compound  system  functional  remark  result
two-atom system of uncharged H and Ca in free space  head-on impact, CM-frame energies, lowest electronic state obtained  scalar-relativistic r2SCAN  not checked against measurements  distance of closest approach r_0 at E = 1000 eV 0.1343 angstrom; distance of closest approach r_0 at E = 3000 eV 0.0637 angstrom
two-atom system of uncharged He and Li in free space  head-on impact, CM-frame energies, lowest electronic state obtained  scalar-relativistic MP2  not checked against measurements  distance of closest approach r_0 at E = 1 eV 1.293 angstrom; distance of closest approach r_0 at E = 3 eV 1.026 angstrom; distance of closest approach r_0 at E = 10 eV 0.770 angstrom; distance of closest approach r_0 at E = 30 eV 0.542 angstrom; distance of closest approach r_0 at E = 100 eV 0.304 angstrom; distance of closest approach r_0 at E = 300 eV 0.1512 angstrom
an isolated pair of neutral H and Hg atoms  lowest electronic state found, head-on collision, by centre-of-mass energy  scalar-relativistic PBE0  not checked against measurements  distance of closest approach r_0 at E = 1000 eV 0.2278 angstrom; distance of closest approach r_0 at E = 3000 eV 0.1327 angstrom
an isolated pair of neutral H and La atoms  lowest electronic state found, head-on collision, by centre-of-mass energy  scalar-relativistic r2SCAN  not checked against measurements; r2SCAN's free La atom has a configuration that isn't the lowest in CCSD(T)  distance of closest approach r_0 at E = 1 eV 1.358 angstrom; distance of closest approach r_0 at E = 3 eV 1.254 angstrom; distance of closest approach r_0 at E = 10 eV 1.051 angstrom; distance of closest approach r_0 at E = 30 eV 0.825 angstrom; distance of closest approach r_0 at E = 100 eV 0.574 angstrom
an isolated pair of neutral B and Ta atoms  lowest electronic state found, head-on collision, by centre-of-mass energy  scalar-relativistic r2SCAN  not checked against measurements; lacks spin-orbit coupling, which matters here  distance of closest approach r_0 at E = 1 eV 1.469 angstrom; distance of closest approach r_0 at E = 3 eV 1.399 angstrom; distance of closest approach r_0 at E = 10 eV 1.243 angstrom; distance of closest approach r_0 at E = 30 eV 1.048 angstrom; distance of closest approach r_0 at E = 100 eV 0.817 angstrom; distance of closest approach r_0 at E = 300 eV 0.611 angstrom
two-atom system of uncharged F and Nb in free space  head-on impact, CM-frame energies, lowest electronic state obtained  scalar-relativistic PBE0  not checked against measurements  distance of closest approach r_0 at E = 1000 eV 0.4518 angstrom; distance of closest approach r_0 at E = 3000 eV 0.2956 angstrom
an isolated pair of neutral Al and Hg atoms  lowest electronic state found, head-on collision, by centre-of-mass energy  scalar-relativistic LDA  not checked against measurements  distance of closest approach r_0 at E = 1000 eV 0.570 angstrom; distance of closest approach r_0 at E = 3000 eV 0.3971 angstrom
two-atom system of uncharged Sc and Ta in free space  head-on impact, CM-frame energies, lowest electronic state obtained  scalar-relativistic PBE0  not checked against measurements; lacks spin-orbit coupling, which matters here  distance of closest approach r_0 at E = 1 eV 1.770 angstrom; distance of closest approach r_0 at E = 3 eV 1.678 angstrom; distance of closest approach r_0 at E = 10 eV 1.513 angstrom; distance of closest approach r_0 at E = 30 eV 1.316 angstrom; distance of closest approach r_0 at E = 100 eV 1.062 angstrom